formula	symmetry	system	method	remark	result
a-Al2O3 with a surface OH coverage of 7.2 per nm²	-	reaction O-H* + MoOCl4 → O-MoOCl3* + HCl at a full inhibitor layer of aniline (bound by aniline + OH* → C6H6N* + H2O; 4.5 per nm²), 1.11 nm² cell	r2SCAN+rVV10	not checked against measurements; from a constrained structure, not a true saddle; one patch of a glass that a learned potential made; the slab has a lower form	ΔE_TS (vs. separated reactants) 2.46 eV; change in transition-state energy due to the inhibitor (inhibited − uninhibited, most favorable site on each) 3.72 eV
bare Ni(100)	-	surface Ni atom (bonded to 8 Ni; level with the surface's top heavy atom; one of 16 alike)	RPBE ΔSCF on r2SCAN+rVV10 geometries	about the mean of a spin-split line	Ni 2p3/2 binding energy shift relative to the substrate peak -0.57 eV
first transition state (TS1) of aqueous Si–N bond cleavage by H2O, assisted by H2SO4, in the Si(NH2)3-N(SiH3)2 cluster model of silicon nitride	-	3 further explicit waters, etchant at 1 mol/L, its parts already together, associative path; at this point: Si-O forms	ωB97M-V/SMD//B3LYP-D4	-	bond order (Wiberg) of the Si–N linkage to the departing fragment 0.83; intrinsic atomic orbital partial charge on the central silicon atom 1.74 e; IAO atomic charge on the departing N atom -1.32 e; Wiberg index of the developing Si···O bond 0.15
the aqueous cleavage of the Si-O bond of Si(CH3)3-OSiH3 (a cluster model of a low-k organosilicate) by H2F3⁻	-	3 further explicit waters, etchant at 1 mol/L, direct path with no adduct	ωB97M-V/C-PCM//B3LYP-D4	this method missed its lab check	largest free energy barrier at 25 °C measured from the reactants or any preceding minimum 93.4 kJ/mol; log10 of the per-bond transition state theory rate in s⁻¹ at 25 °C in 1 M etchant -3.6
the reactant complex of the gas-phase abstraction Ni(acac)2 + CH3 → Ni(CH3C(O)CHC(CH2)O)(acac) + CH4	-	quartet; acac: acetylacetonate	r2SCAN-D4//ωB97X-D3(BJ)	not checked against measurements; a ground state's spin is unsure	enthalpy relative to the separated reactants at 298 K -8.0 kJ/mol
gas-phase reaction Al(CH2CHCH2)I2 → Al(CH2CHCH)I + HI	-	-	ωB97M(2)//PBE0-D3(BJ)	not checked against measurements	molar reaction enthalpy at 298 K 229.3 kJ/mol
gas-phase dissociative electron attachment e⁻ + SiF4(NHMe2) → SiF3(NHMe2) + F⁻	-	-	PBE0-D3(BJ)//ωB97X-D3(BJ)	not checked against measurements	thermochemical threshold at 0 K 3.31 eV
Y3Al5O12 garnet	-	Sb_Y defect	r2SCAN with HSE06 band edges	a charge may not be stable; the host's gap may be too narrow	(+2/+1) double donor level above the valence band 2.36 eV; (+2/+1) double donor level below the conduction band 3.90 eV; (+1/0) donor level above the valence band 2.43 eV; (+1/0) donor level below the conduction band 3.82 eV
Mo self-adatom on Mo(110) with 25 at.% Pt in the outermost layer	-	-	RPBE	the same calculation in r2SCAN+rVV10 missed its lab check on metal adatoms; the added element's arrangement is assumed	adatom adsorption energy E_ads (gas-phase atom as zero, negative if bound) -4.755 eV
initially clean amorphous HfO2 after adsorption of 7.5 HF/nm²	-	reaction HF(g) → HF(surface, split or whole), 1.20 nm² cell	r2SCAN+rVV10	not checked against measurements; a rebuilt layer, which a real surface needn't reach; one patch of a glass that a learned potential made	average reaction energy from zero to this coverage -1.71 eV; mean ΔE_rxn from 5.0 nm⁻² up to this coverage -1.29 eV
H-atom loss on electron ionization of gaseous BH(OH2) (products: B(OH2)⁺ + H + 2 e⁻)	-	-	ωB97M-V//ωB97X-D3(BJ)	not checked against measurements; a structure keeps a stray imaginary mode; the neutral has a lower form	thermochemical threshold at 0 K 9.76 eV
substitutional Al at a Si dangling-bond site back-bonded to three N atoms near the SiO2/Si3N4 interface	-	2.0 Å into the amorphous Si3N4 from interface 1	r²SCAN	one site in one model; a metastable level in HSE06; the glass itself may hold the carrier; includes a wider rearrangement of the stack; the same calculation in HSE06 missed its lab check	+2/+1 trap level above the valence band edge of amorphous Si3N4 0.10 eV
MeNH2 adsorbed on α-cristobalite SiO2(101) with 4.9 single silanols per nm²	-	coverage 0.61 per nm², intact	ωB97M-V//r2SCAN+rVV10	the same calculation in r2SCAN+rVV10 missed its lab check	E_ad (negative values indicate attraction to the surface) -0.79 eV
V_O in low-density a-InGaZnO4 (5.24 g/cm³)	-	168-atom sample no. 8	r²SCAN	a learned potential made the glass; not checked against measurements; the RPA puts such levels lower in energy; corrected for the glass's own relaxation	energy separation E_C − E_T for the +2/0 transition between the lowest-energy sites of the two charge states -0.20 eV
V_O filled by two H in amorphous Ga-Zn-O, Ga:Zn = 2:1	-	-	DD-PBE0	a learned potential made the glass; not checked against measurements	σ over sites of the H insertion energy per atom, from H2 gas into the vacancy, empty charge state 0, filled charge state 0, E_F = CBM 0.16 eV; σ over sites of the H insertion energy per atom, from H2 gas into the vacancy, empty charge state +2, filled charge state 0, E_F = CBM 0.22 eV
Al2La	Fd-3m	Al_i defect	PBEsol + dilute-defect thermodynamics	not checked against measurements	effective energy of formation of the defect at low temperature, stoichiometric crystal 3.44 eV
short-circuited metal-ferroelectric-metal stack of orthorhombic Pca2_1 Hf0.5Zr0.5O2(001) with LaO-terminated LaNiO3(001) on both sides	-	8 cation planes thick, ordered alloy, cubic perovskite LaNiO3 strained to fit the film, abrupt single-domain model, polarization counted from cubic fluorite	r2SCAN+rVV10	not checked against measurements; the electrode is strained by up to 6.2%; an electrode reconstructed	ratio of the out-of-plane polarization in the middle of the film to that of the bulk 96 %
bare Cu(100) surface	-	ordered monolayer of the thiol C11H24OS (R-SH → RS* + ½ H2, R = 11-hydroxyundecyl), 5.26 molecules per nm², 2 per cell	rev-vdW-DF2	not checked against measurements; without the metal adatoms that real thiolates bind	SAM formation energy per molecule vs the unfunctionalized surface and gas-phase precursor (negative if exothermic) -2.37 eV; area-normalized reaction energy with respect to the uncoated substrate and the vapor (negative values favorable) -12.5 eV/nm²
single Cr atom on freestanding graphene with a double vacancy	-	-	HSE06+rVV10 on r2SCAN+rVV10 geometries	the same calculation in r2SCAN+rVV10 missed its lab check	adsorption energy at the most stable site, relative to the isolated atom (positive = bound) 4.71 eV; transition-state energy for penetration relative to the free atom -4.28 eV; lowest-energy-site energy with respect to an adatom on the pristine monolayer -4.45 eV; transition-state energy of through-layer migration, adatom on the pristine layer as reference -4.02 eV
NiSi(010) (clean surface, Pnma indexing, b = shortest axis)	-	surface Si atom (bonded to 4 Ni and Si, and to Cl of the adsorbate; 0.1 Å above the adsorbate-free surface's top heavy atom) beside reacted SiMe2Cl2 (split into C2H6ClSi (on Ni and Si) and Cl (on Si)), coverage 0.89 per nm²	r2SCAN on r2SCAN+rVV10 geometries	the thin slab distorts; the surface is metastable, as it has a lower form; other products may be lower	initial-state Bader charge of Si (no core hole) 0.83 e; Bader charge on Si in the core-hole state, including the charge of the hole 0.06 e
Al0.67Sc0.33N (wurtzite), Gd content 12.5% of cation sites	-	stress-free, one quasi-random Al26Sc16Gd6N48 cell, lowest unconstrained path found for polarization reversal in 48 formula units	PBEsol	not checked against measurements	ferroelectric switching barrier 46.8 meV per formula unit
gaseous Bi(OH)2	-	name: dihydroxobismuth	binary-encounter-Bethe (BEB) theory on Hartree-Fock orbitals with an ωB97M-V threshold	not checked against measurements	total cross section for ionization by electron impact at 8 eV 0.0119 Å²; total cross section for ionization by electron impact at 10 eV 0.352 Å²; total cross section for ionization by electron impact at 12 eV 0.669 Å²; total cross section for ionization by electron impact at 15 eV 1.48 Å²; total cross section for ionization by electron impact at 20 eV 3.07 Å²; total cross section for ionization by electron impact at 30 eV 5.39 Å²
gas-phase reaction P(OtBu)3 + NH3 → P(NH2)(OtBu)2 + tBuOH	-	-	PBE0-D3(BJ)	-	absolute value of the TS imaginary frequency 182 cm-1; breaking N-H bond length in the transition state 1.043 Å; breaking P-O bond length in the transition state 2.123 Å; r‡(O···H), forming 1.712 Å; r‡(P···N), forming 1.868 Å
dissociation of adsorbed Al(CH3)Br into adsorbed AlBr and CH3 on the Al-terminated Al3Ti(110) surface	-	-	harmonic transition-state theory on optB88-vdW//rev-vdW-DF2	the same calculation in rev-vdW-DF2 missed its lab check on barriers	log10 of the forward rate coefficient in s⁻¹ at 200 °C 7.5; log10 of the forward rate coefficient in s⁻¹ at 300 °C 8.3; log10 of the forward rate coefficient in s⁻¹ at 400 °C 8.9; log10(k_rev/s⁻¹) at 300 °C, per site at unit coverages 12.1